cubic Sr4Nb3MoO12 [Im-3m] by r2SCAN+U => DOS at the Fermi level 0.19 per eV per atom
tetragonal Fe2CoInN [P4/mmm] by DFT (r2SCAN) => DOS at the Fermi level 0.44 per eV per atom
orthorhombic Ti6Ru5Ga [Immm] by DFT (r2SCAN) => DOS at the Fermi level 0.30 per eV per atom
tetragonal Li3Ba2HgSb4 [P-4m2] by r2SCAN+rVV10 => DOS at the Fermi level 0.083 per eV per atom
monoclinic Ti5Pd5Pt2 [C2/m] by DFT (r2SCAN) => DOS at the Fermi level 0.76 per eV per atom
ScGeSi [Cmcm] by DFT (r2SCAN) => DOS at the Fermi level 0.34 per eV per atom
rhombohedral Ac2SI2 [R-3m] by r2SCAN+rVV10 => DOS at the Fermi level 0.26 per eV per atom
monoclinic Ti4Cu3Zn2 [C2/m] by DFT (r2SCAN) => DOS at the Fermi level 0.65 per eV per atom
CuTaTe3 [Pnma] by r2SCAN+rVV10 => DOS at the Fermi level 0.13 per eV per atom
orthorhombic Ca3Ag2 [Immm] by DFT (r2SCAN) => DOS at the Fermi level 0.70 per eV per atom
orthorhombic La2Ni8P [Amm2] by DFT (r2SCAN) => DOS at the Fermi level 0.64 per eV per atom
cubic HfTiIrCu [F-43m] by DFT (r2SCAN) => DOS at the Fermi level 0.85 per eV per atom
cubic TiVMoAl [F-43m] by DFT (r2SCAN) => DOS at the Fermi level 0.37 per eV per atom
cubic Ag2Ru2O7 [Fd-3m] by DFT (r2SCAN) => DOS at the Fermi level 0.30 per eV per atom
orthorhombic Y3Pd3Cu [Imm2] by DFT (r2SCAN) => DOS at the Fermi level 0.47 per eV per atom
ZrTa2Mn3 [P4/mmm] by DFT (r2SCAN) => DOS at the Fermi level 0.59 per eV per atom
CaRh5Sb2 [Immm] by DFT (r2SCAN) => DOS at the Fermi level 0.78 per eV per atom
Ca2CuZn3Ga4 [P-4m2] by DFT (r2SCAN) => DOS at the Fermi level 0.37 per eV per atom
rhombohedral BiCd2HfO6 [R3] by DFT (r2SCAN) => DOS at the Fermi level 0.15 per eV per atom
tetragonal Ti2Ni2Ag [P4/mbm] by DFT (r2SCAN) => DOS at the Fermi level 0.83 per eV per atom
orthorhombic La2FeSn4 [Amm2] by DFT (r2SCAN) => DOS at the Fermi level 0.44 per eV per atom
tetragonal Ca2MgPt7P3 [I-4m2] by DFT (r2SCAN) => DOS at the Fermi level 0.27 per eV per atom
orthorhombic Ag6AuSn [Pmm2] by DFT (r2SCAN) => DOS at the Fermi level 0.27 per eV per atom
hexagonal La6GaSn2 [P-62m] by DFT (r2SCAN) => DOS at the Fermi level 0.69 per eV per atom